First-principles data

Compound & Space group & Method & Result \\
\hline
TlCeCu2F8 & I422 & r2SCAN+U & EFG tensor eigenvalue V_zz for Tl 6.62 ×10²¹ V/m²; EFG asymmetry parameter η at the Tl site 0.03; EFG tensor eigenvalue V_zz for Cu -11.9 ×10²¹ V/m²; EFG asymmetry parameter η at the Cu site 0.05; modulus of the copper nuclear quadrupole coupling e²Qq/h 63.2 MHz; highest ν_NQR(Cu) 31.6 MHz \\
Sc3ZrSn & P21/m & r²SCAN & EFG tensor eigenvalue V_zz for Zr -3.91 ×10²¹ V/m²; EFG asymmetry parameter η at the Zr site 0.09; modulus of the zirconium nuclear quadrupole coupling e²Qq/h 16.6 MHz; highest ν_NQR(Zr) 4.98 MHz; EFG tensor eigenvalue V_zz for Sn -2.74 ×10²¹ V/m²; EFG asymmetry parameter η at the Sn site 0.19 \\
CuMnI4 & I-4 & r2SCAN+U+rVV10 & EFG tensor eigenvalue V_zz for Cu -4.64 ×10²¹ V/m²; EFG asymmetry parameter η at the Cu site 0.00; modulus of the copper nuclear quadrupole coupling e²Qq/h 24.7 MHz; highest ν_NQR(Cu) 12.3 MHz; EFG tensor eigenvalue V_zz for Mn 0.77 ×10²¹ V/m²; EFG asymmetry parameter η at the Mn site 0.00 \\
orthorhombic CaSn2O5 & Cmcm, orthorhombic & r²SCAN & EFG tensor eigenvalue V_zz for Ca 2.97 ×10²¹ V/m²; EFG asymmetry parameter η at the Ca site 0.50; modulus of the calcium nuclear quadrupole coupling e²Qq/h 2.93 MHz; highest ν_NQR(Ca) 0.611 MHz; EFG tensor eigenvalue V_zz for Sn 4.32 ×10²¹ V/m²; EFG asymmetry parameter η at the Sn site 0.89 \\